Formula, Symmetry, Method, Remark, Effective mass of electrons [m_0]
HgP2, #33, MN15-L, -, 0.55
ZnK2RbCsP2, #160, DFT-r2SCAN, -, 0.30
AlLiS2, #115, TM, -, 0.48
BiAuNaRb, #40, r²SCAN+D3(BJ)-ATM, doubtful, 0.35
P4SeS, #2, HSE06+D3(BJ), -, 0.29
Ga2MgSeSTe2, #1, DFT-r2SCAN, doubtful, 0.24
Ca2SrSb2, #164, DFT-PBEsol, -, 0.53
Cd2SbAsS4Br2, #8, r²SCAN+rVV10+SOC, doubtful, 0.52
InZnAgTe2Se, #1, HLE17, -, 0.11
ZnCsP, #194, TASK, -, 0.40
ZnCd2MgTe4, #160, DFT (LDA), -, 0.09
AlInCu2Se4, #121, TASK, -, 0.16
PbPt4Ti4Si3, #121, DFT-r2SCAN, doubtful, 0.66
CdMnSr2O2Se2, #8, HSEsol, -, 0.25
Mg2Al2S2Se3, P-3m1, MGGAC, -, 0.42
Pt2Ti2GeSi, #160, DFT-r2SCAN, -, 0.57
CoNbSi, #216, BEEF-vdW, -, 0.22
Sc2WN4, Fddd, r²SCAN+D3(BJ), -, 0.40
Zn3Cd2SSe4, #160, DFT (LDA), -, 0.06
B5PAs2Sb2, Imm2, optPBE-vdW, -, 0.39
CdLiTeI, #160, DFT-r2SCAN, -, 0.16
BeCsAs, #129, DFT-HSE06, -, 0.25
BeZn2SeTeS, Cm, DFT-r2SCAN, -, 0.18
SnSi3O8, #47, DFT-r2SCAN, -, 0.38
MgScInS4, Imma, DFT-PBEsol, -, 0.18
Na2LaBiSe3S, Pm, DFT-PBEsol, doubtful, 0.34
Rb2AsI5, #107, PBEsol+D3(BJ), -, 0.54
InSc2YN4, #111, DFT-PBEsol, -, 0.30
RbTlGe2Cl6, R3, DFT-PBEsol, -, 0.50
Ca4Nb2O9, P63/m, MN15-L, -, 1.71
La2SrF8, #12, DFT-PBEsol, doubtful, 1.85
In3AlMg2Se8, #166, r²SCAN+D3(BJ), -, 0.35